Computed values

Within PBEsol, MgZr3Au2NiAl2 [Amm2] (at the lattice parameters of MgZr3Ir2NiAl2) is found to have a near-Fermi-level density of states (DOS, window half-width ≈ 0.2 eV) of 0.628 states/eV per atom.